Computed values

SrCuInSe$_3$ [P2$_1$/m, no. 11], (010)-oriented surface, film thickness 8.1 Å | PET-MAD-S 1.6+D3(BJ) (machine-learned potential) | specific surface energy: 0.6 J/m²
MoRuGe4 [P21/m], (100) surface, 6.3 Å film | PET-MAD-S 1.6 (machine-learned potential) | specific surface energy: 1.4 J/m²
Ta$_5$Mo$_4$Co [P4/mmm, no. 123], (110)-oriented surface, film thickness 4.5 Å | HSE06 (remark: doubtful: it includes the strain energy of another functional's geometry) | specific surface energy: 2.9 J/m²
Pd8AgZn2 [C2/m], (100) surface, 6.5 Å film | HSE06 (remark: doubtful: it includes the strain energy of another functional's geometry) | specific surface energy: 1.5 J/m²
Al$_2$GeS [I$\bar{4}$2d, no. 122], (110)-oriented surface, film thickness 3.9 Å | WC (remark: doubtful: it includes the strain energy of another functional's geometry) | specific surface energy: 0.6 J/m²
La$_4$Pd$_2$Ag$_5$ [P2/m, no. 10], (100)-oriented surface, film thickness 14.8 Å | GGA-PBEsol | specific surface energy: 1.0 J/m²
MnAu$_2$Sn$_6$ [Immm, no. 71], (100)-oriented surface, film thickness 9.0 Å | MACE-MPA-0 (machine-learned potential) | specific surface energy: 0.5 J/m²
BaYPt2 [P4/mmm], (110) surface, 7.5 Å film | LDA (remark: doubtful: it includes the strain energy of another functional's geometry) | specific surface energy: 1.0 J/m²
In3Ga2Te5 [I4/mmm], (110) surface, 6.1 Å film | HSE06 (remark: doubtful: it includes the strain energy of another functional's geometry) | specific surface energy: 0.1 J/m²
ordered W$_{0.5}$Mo$_{0.5}$Ge [P$\bar{6}$m2, no. 187], (11$\bar{2}$0)-oriented surface, film thickness 9.5 Å | optB88-vdW (remark: doubtful: it includes the strain energy of another functional's geometry) | specific surface energy: 1.9 J/m²
MgScHfFe [P4mm], (110) surface, 6.5 Å film | r²SCAN | specific surface energy: 1.5 J/m²
Cr$_3$Al$_4$ [I4/mmm, no. 139], (100)-oriented surface, film thickness 7.5 Å | AM05 (remark: doubtful: it includes the strain energy of another functional's geometry) | specific surface energy: 2.5 J/m²
LiC$_2$HO$_2$ [P$\bar{1}$, no. 2], (010)-oriented surface, film thickness 14.1 Å | SCAN (remark: doubtful: it includes the strain energy of another functional's geometry) | specific surface energy: 0.3 J/m²
Ba$_2$MgAu [R3m, no. 160], (11$\bar{2}$0)-oriented surface, film thickness 19.0 Å | r²SCAN | specific surface energy: 0.5 J/m²
SrZn2P2 [I4/mmm], (101) surface, 11.2 Å film | TM (remark: doubtful: it includes the strain energy of another functional's geometry) | specific surface energy: 0.8 J/m²
MgLa2Al [P4/mmm], (110) surface, 5.3 Å film | PET-MAD-S 1.6 (machine-learned potential) | specific surface energy: 0.9 J/m²